Task: estimate the PBEsol result for a neutral tin-site vacancy (site 5 of 6) in Sn₃Si₂ (Cm) (supercell of 30 atoms, under silicon-rich conditions).
Answer: defect formation enthalpy ΔHf 0.99 eV

Q: What does rVV10 give for Ca₄H₂F₂Br₃Cl (Fmm2)?
A: The compression modulus is 32 GPa.

Q: What does rVV10 give for a sheet of InBiS (C2/m) (3 layers)?
A: The electron affinity χ is 4.38 eV.

Q: What does r2SCAN+D3(BJ) give for Ba₃Ga₄Si₂ (C2/m)?
A: The N(E) within ~0.2 eV of EF is 0.417 states/eV per atom.

Task: estimate the vdW-DF2 result for AuSbTe(110) (C2/c) (film thickness 4.2 Å) (remark: doubtful: it includes the strain energy of another functional's geometry).
Answer: surface energy 0.16 J m-2

Task: estimate the AM05 result for the (101) surface of CsHS (I4/m) (6.0 Å film).
Answer: VBM depth below vacuum 4.03 eV

Task: estimate the HSE06 result for a rhenium atom occupying a tantalum lattice site in TaNbO₅ (Cc) (1 of 4 replaced) (remark: doubtful: two programs disagree under PBEsol).
Answer: maximum site-projected spin moment 0.988 μ_B

Task: estimate the r2SCAN result for a neutral C interstitial in HfPd14Al (P4/mmm) (32-atom cell).
Answer: max. displacement of host atoms 0.065 angstrom

Task: estimate the MACE-MPA-0 (machine-learned potential) result for Y3AgCu2 (P4/mmm).
Answer: polycrystalline shear modulus in the Voigt-Reuss-Hill approximation 33.02 GPa, Young's modulus (Voigt–Reuss–Hill average) 85.25 GPa, second-order elastic constant C11 106.7 GPa, second-order elastic constant C12 48.83 GPa, second-order elastic constant C13 49.69 GPa and second-order elastic constant C33 101.5 GPa

Task: estimate the LDA result for Sc₃Pd₂(100) (P4/mbm) (film thickness 3.6 Å).
Answer: work function φ 3.71 eV

Task: estimate the r2SCAN+SOC result for a neutral Hf vacancy (site 1 of 2) in MgHf4S8 (C2/m) (26-atom cell).
Answer: N(E) within ~0.4 eV of EF 0.007 states/eV per atom

Q: What does HSE06 give for LiAuBr₂ (R3̄m)?
A: The calculated band gap is 3.76 eV.

Task: estimate the HSE06 result for InAlPSb(010) (P2₁/m) (film thickness 9.9 Å).
Answer: N(E) within ~0.2 eV of EF 0.263 states/eV per atom

Task: estimate the MACE-MPA-0 (machine-learned potential) result for a neutral iridium-site vacancy in ScIr₂In (P4/mmm) (32-atom supercell, elemental reference states).
Answer: defect formation enthalpy ΔHf 1.12 eV

Q: What does r2SCAN give for Hg substituting for Zn in Rh3Zn (I4/mmm) (1 in 8)?
A: The lattice parameter a is 3.809 angstrom, the c lattice constant is 7.604 angstrom, the doped-site bond distance d_avg, averaged over the 12 nearest neighbours is 2.747 angstrom and the relative change in volume per atom is 1.493 %.

Q: What does LDA give for Hf₂MoPd (Fm3̄m)?
A: The N(E) within ~0.2 eV of EF is 0.422 states/eV per atom and the mean Fermi velocity ⟨vF⟩ is 4.426 10⁵ m/s.